pristine copper (111) substrate, surface Cu atom (bonded to 9 Cu, and to N of the adsorbate; 0.2 Å above the adsorbate-free surface's top heavy atom) beside intact adsorbed HNEtMe, adsorbed at a surface density of 1.14 × 10¹⁴ per cm² | RPBE ΔSCF on r2SCAN+rVV10 geometries (remark: its lab check passed, but had no case like this) | E$_B$(Cu 2p3/2) (E$_F$ = 0, calibrated to one experimental line) 932.49 eV | Cu 2p3/2 relative binding energy (substrate line set to zero) -0.32 eV
adsorbed Ni(CH$_2$CHCH$_2$)$_2$ splitting into adsorbed Ni(CH$_2$CHCH$_2$) and adsorbed CH$_2$CHCH$_2$ on the Si-terminated (111) facet of NiSi$_2$, precovered with 5.2 CH$_3$ nm⁻², supercell area of 1.15 nm² | harmonic transition-state theory on RPBE//rev-vdW-DF2 (remark: the barrier may be too high, as the path starts above the reactants' lowest state; the saddle has no imaginary mode on a rigid slab; may be too fast, as any rise to the separated fragments isn't counted) | decadic logarithm of the reactive sticking coefficient at 300 °C in the absence of blocking by the layer -13.7
non-crystalline In–Ga–Zn oxide with [In]:[Ga]:[Zn] = 2:3:1, In atom (bonded to 5 O at 2.05 to 2.25 Å), sample 5, generated by quenching, no defect introduced | DFT (r2SCAN) (remark: such values missed their lab check, which had only other elements; a learned potential made the glass; the sign means little, as η is near 1) | ¹¹⁵In nuclear quadrupole coupling constant (C_Q) 182 MHz | quadrupolar asymmetry 0.97
transition state of the gas-phase silylation Rh(hfac)(CO)2 + SiH2Cl2 → Rh(SiHCl2)(CO)2 + Hhfac, singlet path, step 1 of 2; Hhfac: hexafluoroacetylacetone (enol), hfac: hexafluoroacetylacetonate | ωB97X-D3(BJ) | interatomic distance R(Rh-O) for the bond cleaved during the reaction 2.04 Å | Rh-O Mayer bond order (bond broken by the reaction) 0.67 | interatomic distance R(H-Si) for the bond cleaved during the reaction 1.57 Å | H-Si Mayer bond order (bond broken by the reaction) 0.62 | rhodium–silicon distance for the bond that the reaction forms 2.54 Å | MBO(Rh–Si) for the bond formed during the reaction 0.49
GaAs, vacancy–B defect pair (VAs–BGa), total spin moment of 1 μB in the 0 charge state and 0 μB in the -1 charge state, with a metastable structure in the 0 charge state | HISS (remark: the same atoms are lower as another defect; the pair isn't bound at some charges) | ΔQ in the one-dimensional configuration coordinate diagram (0/-1) 9.29 amu^½ Å | largest shift in atomic position between the relaxed 0 and -1 charge states 0.86 Å
thermal ALD of TiN on N/Ti-terminated TiN(100) from Ti(N(CH3)2)2Cl2, then (CH3)2NNH2, doses: 10 Pa for 2 s then 100 Pa for 10 s, with 5 s purges | a mean-field microkinetic model on RPBE//rev-vdW-DF2 (worse than guessing on published processes) (remark: this model missed its lab check; the model lacks some of a nitride's states, so a lack of growth may be false; growth from the precursor alone may be false; the model has no sink for the precursor's carbon, so any that stays limits growth; no growth of TiN; that may be false, as this functional puts deposition too far uphill) | net N atom uptake per ALD cycle at 100 °C 0.00 atoms/nm² | net Ti atom uptake per ALD cycle at 100 °C 0.00 atoms/nm² | net N atom uptake per ALD cycle at 200 °C 0.00 atoms/nm² | net Ti atom uptake per ALD cycle at 200 °C 0.00 atoms/nm² | net N atom uptake per ALD cycle at 300 °C 0.00 atoms/nm² | net Ti atom uptake per ALD cycle at 300 °C 0.00 atoms/nm²
elementary step CHCHCHCHCHCH* → 2CHCHCH* on the Ir(100) surface | harmonic transition-state theory on RPBE//rev-vdW-DF2 | decadic logarithm of the forward rate coefficient in s⁻¹ at 200 °C 0.3 | decadic logarithm of the forward rate coefficient in s⁻¹ at 300 °C 2.7 | decadic logarithm of the forward rate coefficient in s⁻¹ at 400 °C 4.4 | base-10 logarithm of the per-site reverse rate constant in s⁻¹ at 300 °C and unit coverages -1.8
F-terminated m-HfO$_2$($\bar{1}$11) (18.3 F nm⁻²), O atom (bonded to O) of intact adsorbed O3, adsorbed at a surface density of 0.76 × 10¹⁴ per cm² | r2SCAN ΔSCF on r2SCAN+rVV10 geometries (remark: its lab check passed, but had no case like this; the surface is metastable, as it has a lower form) | initial-state contribution to the substrate-referenced oxygen 1s binding-energy shift 2.86 eV
Ru in P63/mmc, ordered alloy with Pt on 1 of 16 Ru sites, neutral Ru15Pt cell of symmetry P-6m2, in tension along [0001], other stresses relaxed | DFT (r2SCAN) | strain energy at 12.5% tensile strain 271.7 meV per atom | strain energy at 15% tensile strain 347.5 meV per atom
monoclinic ZrO2 in P21/c, Ti on Zr's site next to a vacancy of O, charge +1, spin 1/2, on the O site with 3 Zr at a mean 2.09 Å, about C1 symmetry, nucleus: O with 1 Ti at 2.02 Å and 3 Zr at 2.15 to 2.27 Å, 2.02 Å from the atom with the most spin | r2SCAN on HSE06 geometries | ¹⁷O quadrupolar coupling constant C$_Q$ -0.84 MHz | Voronoi spin population of the atom 0.017 electrons
diamond-cubic Ge in Fd-3m, Cr on Ge's site, neutral, 2 unpaired electrons, 1e20 defects/cm³, 300 K, relaxation-time approximation | PBEsol (partly with r2SCAN force constants) + T-matrix and Boltzmann transport (remark: the same calculation in r2SCAN missed its lab check; leaves out scattering by the defect's spin or reorientation; from a small supercell, whose images affect the defect strongly; the host's gap nearly or wholly closes in this functional; sensitive to a small gap between the defect's levels) | upper cutoff frequency for 50% of the cumulative phonon thermal conductivity 0.96 THz | Λ$_{ph}$ at 50% cumulative κ$_{ph}$ 630 nm
Si(100)-(2×1) with the dangling bond of each dimer atom saturated by H, band of the bend of CH bonded to two C (mixed with the C-C stretch of CH bonded to two C; the 3rd highest in wavenumber of 7 such; 2 modes per cell) at the reacting site after the step Si-H* + CoCp2 → Si-C5H5* + CoH(C5H5), 1.2 nm² surface cell | DFT-PBEsol (remark: the product may have lower forms) | intensity-weighted centroid of the harmonic frequencies 1059 1/cm